DFT results

r²SCAN run on NaH2PO4·2H2O [P212121, #19] finished: static k value = 5
r²SCAN run on GaMg2BiO6 [R3, #146] finished: static k value = 13
r2SCAN and r2SCAN+rVV10 run on β-TeO2 [Pbca, #61] finished: static k value = 17; vs measured: TeO2 (P41212): static permittivity 23.4 (single crystal, 298 K)
PBEsol+U run on Ru2CaBa3O9 [P-3m1, #164] finished: static k value = 25
r2SCAN and r2SCAN+rVV10 run on CdBeTe2 [Pmn21] finished: static k value = 10
r²SCAN run on RbBa2N15 [P2/c, #13] finished: static k value = 8
r2SCAN and HSE06 run on Cr3AlZn2S8 [R-3m, #166] finished: static k value = 10
r²SCAN run on La2O6Se [C2/c, #15] finished: static k value = 15
r2SCAN and r2SCAN+rVV10 run on NbCuK2Se4 [Fddd, #70] finished: static k value = 8
r²SCAN run on AlAsO4 [P3121, #152] finished: static k value = 5
r2SCAN and r2SCAN+rVV10 run on WMoSe4 [P-3m1] finished: static k value = 12
r²SCAN run on AgNa3O2 [Ibam, #72] finished: static k value = 7